W2MoCrN4 (space group P-3m1), -3% uniaxial strain along [0001] by r2SCAN (remark: doubtful) → strain energy 19.28 meV atom⁻¹, axial stress under uniaxial loading (tensile positive) -21.70 GPa
TaNbO5 (space group Pmn21) by PET-MAD-S 1.6 (machine-learned potential) → atomic volume 13.9 Å^3/atom
Ga2LuLaO6 (space group I-42m, no. 121) by PBEsol → formation enthalpy -2.69 eV per atom
PtNi4Fe3 (space group I4/mmm, no. 139) by LDA → electronic DOS in a window of about ±0.2 eV centered on the Fermi energy 0.909 states/eV per atom, spin polarisation near the Fermi level -43.81 %, maximum local spin moment 2.692 μ_B
L12 Fe3Pt (space group Pm-3m) by r2SCAN (remark: doubtful: it includes the strain energy of another functional's geometry) → formation enthalpy -0.16 eV per atom
titanium nitride by rSCAN → electronic DOS in a window of about ±0.2 eV centered on the Fermi energy 0.409 states/eV per atom, mean Fermi speed 7.275 10⁵ m/s
NbTaK2O6 (space group P4mm, no. 99) by HSE06@PBE → calculated smallest valence-to-conduction band gap at the same k-point 3.731 eV
TiPtSe4, sheet, on the lattice of SnPtSe4 by HSE03 → electron affinity (EA) 5.24 eV
TiSnPb2O6 (space group P4/mmm, no. 123) by PBE0 → calculated smallest valence-to-conduction band gap at the same k-point 3.783 eV
GeSi3O8 (space group C2, no. 5), +1.2% (001) biaxial strain by rigid-ion Morse (force field) → strain energy 0.458 meV atom⁻¹, mean in-plane normal stress in the tension-positive convention 0.389 GPa
GaIn3Se4, two-dimensional structure, uniaxial ΔL/L_0 = +2.4% along the in-plane direction orthogonal to a shortest lattice vector by PBE → strain energy 2.717 meV atom⁻¹, 2D uniaxial stress σ (positive in tension) 1.169 N/m
Sr2TiTaO6 (space group P4/mmm) by r2SCAN (remark: doubtful: it includes the strain energy of another functional's geometry) → formation enthalpy -3.36 eV per atom